Calculated properties

Task: estimate the DD-PBE0 on HSE06 geometries result for Y on Al's site in alpha-Al2O3 (space group R-3c) (charge +1, spin 1/2, about C1 symmetry, nucleus: Al with 6 O at 1.84 to 1.98 Å, 1.88 Å from the atom with the most spin).
Answer: ²⁷Al quadrupolar coupling constant -1.81 MHz and spin-up minus spin-down electron count in the atom's Voronoi cell -0.007 electrons

Q: What does RPBE//rev-vdW-DF2 give for CH2CHCO on Rh(111) (remark: the same calculation in rev-vdW-DF2 missed its lab check)?
A: The ΔE_form with CH4, H2O and H2 gases as the energy reference is 4.18 eV.

Task: estimate the optB88-vdW//r²SCAN+rVV10 result for the reaction [C2H3O2]H* + Ru(EtCp)2 → [C2H3O2]Ru(EtCp)* + EtCpH (Ru(EtCp)2 = bis(ethylcyclopentadienyl)ruthenium) at a full inhibitor layer of acetic acid (bound by AcOH + OH* → C2H3O2* + H2O; 3.9 per nm²), less one molecule per cell, on a-Ta2O5 with a surface OH coverage of 4.7 per nm² (surface cell area 1.27 nm²) (remark: not checked against measurements; from a constrained structure, not a true saddle; one patch of a glass that a learned potential made; the slab has a lower form).
Answer: transition-state energy relative to the separated reactants 0.67 eV and activation barrier from the adsorbed state 2.37 eV

Task: estimate the HSE06 hybrid DFT result for near-interface trivalent silicon (two Si back bonds, one O back bond), HfO2/SiO2 bilayer on Si(001) (interface 1 (SiO2 on the upper Si(001) face), 0.6 Å into the Si) (remark: one site in one model; this method failed its lab check).
Answer: +1/0 CTL with respect to the VBM of Si 0.40 eV, thermodynamic transition level (+1/0), energy below the conduction band minimum of Si 0.72 eV, +1/0 CTL referenced to the VBM of amorphous SiO2 4.36 eV, E_CBM(a-SiO2) − ε(+1/0) 3.11 eV, +1/0 CTL referenced to the VBM of amorphous HfO2 3.60 eV and E_CBM(a-HfO2) − ε(+1/0) 1.95 eV

Task: estimate the CCSD(T)//ωB97X-D3(BJ) result for the electron-induced dipolar dissociation of gaseous RhOI into I⁻ and RhO⁺ (remark: not checked against measurements; some of this molecule's thresholds have a large triples correction).
Answer: thermodynamic energy threshold E_thr at 0 K 8.02 eV

Task: estimate the PBEsol ΔSCF on r²SCAN+rVV10 geometries result for a C atom (bonded to H and 2 C; one of 4 alike) of intact adsorbed InCp on amorphous InGaZnO4 with 6.9 OH per nm² (coverage 0.86 per nm²) (remark: not checked against measurements; one small patch, and a learned potential made the glass; the surface is metastable, as it has a lower form; partly dissociated, with a bond stretched by over 18%).
Answer: core-level C 1s binding-energy shift (relative to C bonded to H, 2 C and In in gaseous InCp) -1.42 eV

Task: estimate the scalar-relativistic r²SCAN result for an isolated pair of neutral Mg and Ti atoms (lowest electronic state found, classical scattering by the repulsive part of the potential, Ti striking Mg at rest, by laboratory energy) (remark: not checked against measurements).
Answer: S_n at 297 eV 410 eV Å², S_n at 891 eV 648 eV Å², S_n at 2969 eV 962 eV Å² and S_n at 8908 eV 1280 eV Å²

Task: estimate the B3LYP-D4/C-PCM with no outer waters result for [TiO(H2O)5]²⁺(aq) (singlet state, octahedral geometry).
Answer: highest normal-mode frequency (harmonic) 3833 cm⁻¹

Q: What does rev-vdW-DF2 give for AlCl2I* → AlClI* + Cl* on Al/Ni-terminated NiAl(110) (remark: this method missed its lab check)?
A: The transition-state energy referenced to the vapour-phase reactant is -1.34 eV.

Task: estimate the harmonic transition-state theory on RPBE//rev-vdW-DF2 result for the reaction CH2NH2* → CH2* + NH2* on Al/Rh-terminated RhAl(110).
Answer: log10 of the forward rate constant in s⁻¹ at 200 °C 1.5, log10 of the forward rate constant in s⁻¹ at 300 °C 3.6, log10 of the forward rate constant in s⁻¹ at 400 °C 5.1 and 300 °C reverse rate constant per site at unit coverages, log10(k/s⁻¹) 5.0

Task: estimate the rev-vdW-DF2 result for the surface dissociation step H2(ad) → 2 H(ad) on molybdenum(110) with a pre-existing oxygen coverage of 10.7 atoms per nm² (supercell area of 1.12 nm²) (remark: this method missed its lab check on clean surfaces' barriers; the layer has a lower arrangement that the search missed).
Answer: E_TS − E_IS, with the adsorbed reactant as initial state 0.18 eV, transition-state energy referenced to the vapour-phase reactant -0.08 eV and ΔE_a,app (covered − clean), with gas-phase reference states 0.25 eV

Task: estimate the PBE0-D3(BJ)//ωB97X-D3(BJ) result for the gas-phase dissociation TaF4(NHMe) → TaF3(NHMe) + F (remark: not checked against measurements).
Answer: 0 K bond dissociation energy 6.16 eV